Q: What does HSE12s give for WNb2TaSe8 (space group Imm2) (remark: doubtful: the cell's symmetry or starting geometry may have kept it from a lower structure)?
A: The density of states within about 0.4 eV of the Fermi energy is 0.484 states/eV per atom.

Q: What does r²SCAN give for Ca2Pd3NiAs4 (space group P-4m2)?
A: The density of states within about 0.4 eV of the Fermi energy is 0.487 states/eV per atom.

Task: estimate the LDA result for the Mg_Sc^{0} defect in Sc3MgO (space group Pm-3m) (calculated in a cell of 40 atoms).
Answer: density of states within about 0.4 eV of the Fermi energy 0.727 states/eV per atom

Task: estimate the HSE06 result for the Pd_Al^{0} defect in ordered ZrPdCuGa0.5Al0.5 (space group P-4m2) (calculated in a cell of 32 atoms).
Answer: density of states within about 0.4 eV of the Fermi energy 0.374 states/eV per atom

Task: estimate the optPBE-vdW result for CrTi5C2N4 (space group P1).
Answer: density of states within about 0.4 eV of the Fermi energy 0.401 states/eV per atom, spin polarization near E_F 1.85 % and maximum local spin moment 2.000 μB

Task: estimate the HISS result for Mn substituting for Ni in YRh2NiB (space group P2/m) (1 in 6).
Answer: density of states within about 0.4 eV of the Fermi energy 0.114 states/eV per atom, spin polarization near E_F -46.09 %, net spin magnetization integrated over the cell 3.07 μB and maximum local spin moment 3.219 μB

Q: What does optB86b-vdW give for Ta12OsRu3 (space group I4/mmm)?
A: The density of states within about 0.4 eV of the Fermi energy is 0.556 states/eV per atom and the energy of mixing ΔE_mix (reference states: Ta3Ru and Ta3Os, both in space group P4/mmm) is -0.783 meV per atom.

Task: estimate the HISS result for Nb substituting for Sc in Sc2Zn3In3 (space group Pmmm) (1 in 8).
Answer: density of states within about 0.4 eV of the Fermi energy 0.316 states/eV per atom

Q: What does HISS give for the Mn_Cu defect in In2CuNi2 (space group P-3m1) (1-in-6 replacement)?
A: The density of states within about 0.4 eV of the Fermi energy is 0.325 states/eV per atom, the spin polarization near E_F is -0.91 %, the net spin magnetization integrated over the cell is 4.747 μB and the maximum local spin moment is 4.324 μB.

Task: estimate the r2SCAN+D3(BJ) result for the I_Se defect (site 2 of 2) in GaY8Se4S3 (space group R-3m) (25% I substitution).
Answer: density of states within about 0.4 eV of the Fermi energy 0.327 states/eV per atom

Q: What does HISS give for Pt3TiCa2Si4 (space group C222)?
A: The density of states within about 0.4 eV of the Fermi energy is 0.343 states/eV per atom.

Q: What does HSE12s give for Sn2CuAu (space group R-3)?
A: The density of states within about 0.4 eV of the Fermi energy is 0.292 states/eV per atom.